1. Rb2CdSnTe4 (space group I-42m): DFT (r2SCAN) net magnetization 0.00 μB per atom